tetragonal CsNa₂BN₂ (space group I4/mmm, no. 139) / rev-vdW-DF2 / mean electron mass: 0.36 electron masses
rhombohedral CaAl₂S₄ (space group R3̄m, no. 166) / r2SCAN+D3(BJ) / mean electron mass: 0.30 electron masses
rhombohedral KGaC₂O₆ (space group R3̄, no. 148) / vdW-DF2 / mean electron mass: 1.00 electron masses
cubic NaKInGaF₆ (space group F4̄3m, no. 216) / MS1 / mean electron mass: 0.73 electron masses
cubic Cs₄KRb₃Te₄ (space group P4̄3m, no. 215) / r2SCAN / mean electron mass: 0.33 electron masses
rhombohedral ZnIn₄Sb₄S (space group R3m, no. 160) / HSE06 (remark: doubtful: the gap is so narrow that the bands may be inverted) / mean electron mass: 0.04 electron masses
orthorhombic GaB₂P₃ (space group Imm2, no. 44) / r2SCAN / mean electron mass: 0.32 electron masses
rhombohedral Mg₆CdO₇ (space group R3̄m, no. 166) / r2SCAN / mean electron mass: 0.66 electron masses
orthorhombic Al₄PAs₂Sb (space group Pmm2, no. 25) / PBEsol / mean electron mass: 0.27 electron masses
SrZn2P2 (space group P-3m1), at 6 GPa / PBEsol / mean electron mass: 0.32 electron masses
trigonal AlB₇P₈ (space group P3m1, no. 156) / r2SCAN / mean electron mass: 0.33 electron masses
Zn4Se3Te (space group R3m) / mBJ / mean electron mass: 0.19 electron masses
Al4GaP3Se3 (space group Pmm2) / optB88-vdW / mean electron mass: 0.43 electron masses
trigonal InAl₂P₂As (space group P3m1, no. 156) / HSE06 / mean electron mass: 0.33 electron masses
rhombohedral Ga₂B₂P₃Sb (space group R3m, no. 160) / LDA / mean electron mass: 0.35 electron masses
tetragonal LuBiV₂O₈ (space group I4̄, no. 82) / PBEsol (remark: doubtful) / mean electron mass: 2.40 electron masses
CsO4I (space group F-43m) / r2SCAN-L / mean electron mass: 0.66 electron masses
monoclinic Hf₄Se₇S (space group Cm, no. 8) / LDA (remark: doubtful: the gap is so narrow that the bands may be inverted) / mean electron mass: 0.44 electron masses
Bi8Te3S9 (space group Pm) / r2SCAN+D3(BJ) / mean electron mass: 0.34 electron masses
rhombohedral GaAl₂BN₄ (space group R3m, no. 160) / WC / mean electron mass: 0.40 electron masses
monoclinic La₂Lu₂S₄TeSe (space group C2, no. 5) / PBEsol / mean electron mass: 0.52 electron masses
cubic LiYRhSb (space group F4̄3m, no. 216) / r2SCAN / mean electron mass: 0.37 electron masses
rhombohedral NaAuICl (space group R3m, no. 160) / LDA / mean electron mass: 0.43 electron masses
orthorhombic Ca₂Al₂Se₅ (space group Ima2, no. 46) / LDA / mean electron mass: 0.44 electron masses
rhombohedral HfSeH₂ (space group R3m, no. 160) / r2SCAN (remark: doubtful) / mean electron mass: 0.33 electron masses
tetragonal Cs₂PdH₂ (space group I4/mmm, no. 139) / LDA / mean electron mass: 0.33 electron masses
hexagonal Tl₂Ag₂SeTe (space group P6̄m2, no. 187) / HSE06 / mean electron mass: 0.06 electron masses
rhombohedral Zn₂InGa₃O₈ (space group R3̄m, no. 166) / LDA (VWN) / mean electron mass: 0.22 electron masses
monoclinic LaAsS₂ (space group Cm, no. 8) / PBEsol / mean electron mass: 0.60 electron masses
tetragonal YGa₂AlN₄ (space group I4̄, no. 82) / PBEsol / mean electron mass: 0.25 electron masses
tetragonal Ba₂ScTaO₆ (space group P4/mmm, no. 123) / LDA / mean electron mass: 0.56 electron masses
CdSn2ZnO4 (space group Pm) / LDA / mean electron mass: 0.20 electron masses